First-principles data

CdSbBr2 [P-3m1] was studied in r²SCAN+D4, where its formation energy equals -0.77 eV/atom.
AcPbTlCl6 [Imm2] was studied in r²SCAN+rVV10, where its net magnetic moment equals 0.00 μB/atom.